First-principles data

Within DFT (r2SCAN), Sc2NiS in Cmcm is found to have a mean Bader charge (Sc) of 1.56 e, a mean Bader charge (Ni) of -1.54 e and a mean Bader charge (S) of -1.59 e.